First-principles data

KLaTa2O7 in Amm2
functional: DFT (r2SCAN)
magnetic moment per atom: 0.00 μB per atom

Nb6Ni7 in R-3m
functional: DFT (PBE)
crystallographic density Dx: 8.86 g/cm3
signed distance to the hull of all other phases (positive above): 20 meV/atom
atomization energy per atom: 6.02 eV per atom
DOS at EF: 1.13 per eV per atom